At the PBE level, TiGeO4 (No. 47) (ε_[100] = -2%, uniaxial) shows a volume of 10.2 A^3/atom.
At the PET-OMAD-S (machine-learned potential) level, Mg2PbPBr3 (P4/mmm) shows a volume of 26.0 A^3/atom.
According to WC, half-Heusler MgAuSn has an E_form of -0.50 eV/atom.
According to PBEsol, ordered PbTe0.75Se0.25 (No. 221) (ε_[110] = -1%, uniaxial) has a ρ_calc of 8.393 g cm⁻³, a mean nearest-neighbour distance of 3.170 Å, a smallest first-neighbour distance of selenium of 3.170 Å, a longest Se–neighbour distance in the first coordination sphere of 3.176 Å and a mean transverse normal strain of 0.346 %.